Calculations on monoclinic Hf<sub>3</sub>Ca<sub>2</sub>O<sub>8</sub> (space group C2/m) (strained +2.25% in shear between [100] and [010]) with r2SCAN+D3(BJ) yield a mean electronic relative permittivity of 3.601 and a long-wavelength refractive index (mean over directions) of 1.898. With r2SCAN meta-GGA, we obtain for tetragonal Ag<sub>2</sub>Cs<sub>2</sub>SeTe (space group P4mm) (lattice fixed to that of Cs<sub>2</sub>Na<sub>2</sub>SeTe) (remark: doubtful) a mean electronic relative permittivity of 5.484 and a long-wavelength refractive index (mean over directions) of 2.342. Calculations on orthorhombic SnPbMg<sub>2</sub>Te<sub>4</sub> (space group Pmm2) with GGA-PBEsol (remark: doubtful) yield a mean electronic relative permittivity of 19.45 and a long-wavelength refractive index (mean over directions) of 4.410. With GGA-PBEsol, we obtain for triclinic CsHSe (space group P-1) a mean electronic relative permittivity of 3.197 and a long-wavelength refractive index (mean over directions) of 1.788.